A surface Si atom (bonded to 3 Si, and to Ru of the adsorbate; 1.4 Å below the adsorbate-free surface's top heavy atom) beside reacted RuO4 (split into O2Ru (on Si) and 2 × O (on Si)) on H-covered Si(100)-p(2×1) with all dimers doubly occupied (one H per dimer Si) (surface coverage 0.85 nm⁻²) was studied in r2SCAN+rVV10 (remark: other products may be lower), where its min. Si-Si bond distance equals 2.28 Å, its longest Si–Si bond length equals 2.37 Å and its surface–adsorbate Si–Ru bond length equals 2.30 Å.